Simulation summary

| Formula | Case | Functional | Remark | Result |
|---|---|---|---|---|
| MoOCl4* → MoOCl3* + Cl* on Mo(321) precovered with 5.4 Al/nm² | lateral cell area: 1.11 nm² | optB88-vdW//rev-vdW-DF2 | the same calculation in rev-vdW-DF2 missed its lab check on clean surfaces' barriers | transition-state level on the energy profile, with the gas-phase reactant as zero -5.19 eV; ΔΔE_TS (covered − clean, each vs. gas phase) 1.53 eV |
| the gas-phase protolysis Si(CH3)4 + CH3SH → Si(CH3)3(SCH3) + CH4 | - | ωB97X-D3(BJ) | - | ΔS of reaction at 1 bar and 298 K -3.6 J/(mol K); change in zero-point energy on reaction 3.8 kJ mol⁻¹ |